Computed values

crystal, symmetry, system, functional, remark, result
product complex of the gas-phase ligand exchange Ni(tmeda)Cl2 + AlH3 → NiH(tmeda)Cl + AlH2Cl, -, triplet; tmeda: tetramethylethylenediamine, ωB97X-D3(BJ), -, r(Ni–Cl) of the scissile bond 4.11 Å; Mayer bond order of the Ni–Cl bond broken in the reaction 0.00; r(Al–H) of the scissile bond 1.70 Å; Mayer bond order of the Al–H bond broken in the reaction 0.56; r(Ni–H) for the bond made in the reaction 1.74 Å; bond order (Mayer) of the Ni–H bond formed on going from reactants to products 0.39
OH-terminated amorphous Ta₂O₅ (4.7 OH nm⁻²), -, "reaction C3H9OSi* + H2 → C3H10OSi + H* at a full inhibitor layer of (dimethylamino)trimethylsilane (bound by SiMe3(NMe2) + H* → SiC3H9* + C2H7N; 3.9 per nm²), 1.27 nm² surface unit cell, gas-phase pressure of 10 Pa", transition-state theory on HSE06-D3(BJ)//r²SCAN+rVV10, r2SCAN+rVV10 missed its lab check on layers' densities and losses; one patch of a glass that a learned potential made; the slab has a lower form, Arrhenius activation energy for reaction from the adsorbed state (250 °C) 1.52 eV; base-10 logarithm of the unimolecular rate constant from the adsorbed state in s⁻¹ at 250 °C -5.1; log10 of the reverse rate constant in s⁻¹ at 250 °C 12.9; log10 of the reaction probability per surface collision at 250 °C -17.5
uncovered Mo(110) surface, -, "reaction AlMe2* → AlMe* + Me* (further dissociation; following AlMe3 → AlMe2* + Me*; the grafted Al is bonded to three Mo of the surface), in-plane supercell area 1.12 nm²", RPBE//r²SCAN+rVV10, not checked against measurements, activation energy 0.07 eV; reverse reaction barrier 0.22 eV
reaction of F⁻(aq) with the low-k SiOCH model cluster SiF₃-CH₃ that breaks the Si–C bond, -, "with 4 extra explicit water molecules and 1 M etchant, via an associative route", DLPNO-CCSD(T)/CBS//B3LYP-D4 plus ωB97M-V/SMD solvation, this method missed its lab check, "G_rel of the reactant complex (RC) at 25 °C, with the infinitely separated reactants set to zero 35.5 kJ mol⁻¹; relative free energy ΔG of the adduct IM1 at 25 °C (separated reactants taken as zero) -1.8 kJ mol⁻¹; ΔG(separated reactants → transition state 2) for forming the Si–O bond at 25 °C 19.6 kJ mol⁻¹; relative Gibbs energy of the adduct INT2 (25 °C, separated reactants as zero) 22.0 kJ mol⁻¹; Gibbs energy of the third transition state relative to the separated reactants (Si-C breaks and H transfer, 25 °C) 127.8 kJ/mol; Gibbs free energy of the product complex relative to the separated reactants at 25 °C -109.0 kJ mol⁻¹"
hafnium silicate, No. 141, "antisite Si on the Hf sublattice, charge +1, spin 1/2, about C1 symmetry, nucleus: Si with 4 O at 1.57 to 1.67 Å, 1.67 Å from the atom with the most spin", PBEsol on HSE06 geometries, "a lower, rearranged state exists; the isotropic part lacks core polarization", ²⁹Si a_iso 24.2 MHz; axial component b of the ²⁹Si hyperfine tensor (A∥ = a + 2b) -0.56 MHz
oxygen vacancy (V_O) close to the interface between amorphous ZrO₂ and amorphous Al₂O₃, -, "3-coordinated site (all Zr) in amorphous ZrO₂, 5.4 Å away from interface 1", TASK, one site in one model; shallow levels aren't counted; a lower structure may be missing, stable charge state at the VBM of amorphous ZrO₂ 2 e; stable charge state at the CBM of amorphous ZrO₂ 0.00 e
B–O bond cleavage in B(OH)₂-OSi(OH)₃ (a borosilicate glass cluster model) by H₃PO₄ in aqueous solution, -, "with 3 extra explicit water molecules and 1 M etchant, via an associative route", ωB97M-V/SMD//B3LYP-D4, this method missed its lab check, "G_rel of the reactant complex (RC) at 25 °C, with the infinitely separated reactants set to zero 19.2 kJ mol⁻¹; activation free energy from the separated reactants to the first transition state (B–O bond formation) at 25 °C 36.8 kJ mol⁻¹; Gibbs free energy of the intermediate (adduct) relative to the separated reactants at 25 °C 32.6 kJ mol⁻¹; free energy of the second transition state (B–O bond breaking and hydrogen transfer) with respect to the isolated reactants at 25 °C 51.5 kJ mol⁻¹; Gibbs free energy of the product complex relative to the separated reactants at 25 °C 25.4 kJ mol⁻¹"
gas-phase dissociative ionization e⁻ + AlMe(nPr) → Al(nPr) + CH3⁺ + 2 e⁻, -, -, PBE0-D3(BJ)//ωB97X-D3(BJ), not checked against measurements, thermodynamic energy threshold E_thr at 0 K 12.01 eV
pseudomorphic Ir on Al(100), -, 1 monolayer, r²SCAN+rVV10, -, "electron work function 5.17 eV; shortest distance between the first layer and substrate Al atoms 2.46 Å; size of the outermost atomic layer's Hirshfeld spin moment, per atom 0.00 μ_B; d-band center of the top layer relative to the Fermi level -1.70 eV"
"hydrogen interstitial defect in a-Ga-Zn-O, Ga/Zn = 5/1", -, "174-atom supercell, sample 3", HISS + transition-state theory with r²SCAN prefactors, "a learned potential made the glass; the activation energy is too high, to judge by measurements", "diffusion activation energy of the defect (charge state +1, 100–400 °C) 1.43 eV; Arrhenius pre-exponential of the diffusivity as log10(D0 in cm²/s), q = +1, T = 100–400 °C -1.4"
prereaction complex for HfCl₄(g) + SiH(OSiH₃)₃(g) → HfHCl₃(g) + SiCl(OSiH₃)₃(g), -, singlet; second reactant: a molecular model of a hydride; surface modeled: silica, PW6B95-D3(BJ)//ωB97X-D3(BJ), not checked against measurements, 298 K enthalpy referenced to the isolated reactants -55.0 kJ mol⁻¹
low-density non-crystalline InGaZnO₄ (mass density 5.24 g/cm³), -, "O atom (bonded to 2 In and 1 Ga; 2.80 Å from the defect) at an O vacancy holding two H (charge 0; as two H on metals; the missing O was bonded to 1 In, 1 Ga and 1 Zn; nearest metals Ga at 1.7 Å, Zn at 1.8 Å, In at 2.7 Å, Zn at 2.8 Å and In at 3.5 Å)", HSE06 on r²SCAN geometries, such values missed their lab check; a learned potential made the glass, ¹⁷O quadrupole coupling C_Q (eQV_zz/h) 5.34 MHz
amorphous oxide of In and Zn in the atomic ratio 1:1, -, "Zn atom (bonded to 3 O; to 4 O without the defect; 1.73 Å from the defect) at an O vacancy (charge 0; the missing O was bonded to 1 In and 3 Zn; nearest metals In at 1.7 Å, Zn at 1.7 Å, Zn at 1.7 Å, Zn at 2.6 Å and Zn at 3.3 Å)", LAK on r²SCAN geometries, such values missed their lab check; a learned potential made the glass, C_Q(⁶⁷Zn) 19.7 MHz
gas-phase reaction Hf(SiH3)(OMe)3 → Hf(SiH3)(OMe)2 + OMe, -, -, ωB97M(2)//PBE0-D3(BJ), not checked against measurements, "bond dissociation enthalpy, ΔH_298 525.6 kJ mol⁻¹"
2×1-reconstructed (100) face of silicon with each row consisting of identically oriented NH₂–Si–Si–H dimers, -, "gain peak (mostly the scissor of NH2 bonded to Hf and Si) in the infrared difference spectrum (after less before, reacting groups only, field normal to the surface, 20 cm-1 line width) of the step N-H* + HfCl4 → N-HfCl3* + HCl, 1.2 nm² per periodic cell", r²SCAN+rVV10, the product may have lower forms, harmonic frequency 1537 cm⁻¹
Ru(0001) with 1.0×10¹⁴ F/cm² on its terrace, -, "etch step *RuO3 + *F → RuO3F(g) (the Ru is an adatom, and takes F from the terrace), 1.01 nm² slab cell", RPBE//r²SCAN+rVV10, not checked against measurements; a structure isn't fully relaxed; its electronic state is in doubt; other bonds change too; the open-shell product is less sure, ΔE_des of the gaseous product 3.35 eV